Calculated properties

Q: What does r2SCAN+rVV10 give for a Ti dopant on an As site (3-fold site) in arsenic selenide (As₂Se₃) in #12 (1-in-12 replacement)?
A: The calculated largest gap near EF is 0.595 eV and the calculated electronic gap between occupied and empty levels is 0.130 eV.
As measured, undoped As2Se3 (phase not stated) has an optical gap of 1.78 eV (single crystal, 298 K, photon energy where absorption coefficient is 100 cm-1).

Task: estimate the PBEsol result for a (101̄0) slab of Zr₆Al₂P in #189 (d_slab = 13.0 Å).
Answer: average DOS within approximately ±0.2 eV of the Fermi level 0.926 states/eV per atom

Task: estimate the SCAN+rVV10 result for a (100) slab of MnFe₃Co in #44 (d_slab = 6.0 Å).
Answer: average DOS within approximately ±0.2 eV of the Fermi level 0.894 states/eV per atom, spin polarization near the Fermi level -49.81 % and largest local magnetic moment (spin contribution) 3.791 μ_B

Q: What does HSE06+D3(BJ) give for Si substituting for Se in cinnabar-type HgSe in P3221 (8.33% Si)?
A: The calculated electronic gap between occupied and empty levels is 0.508 eV.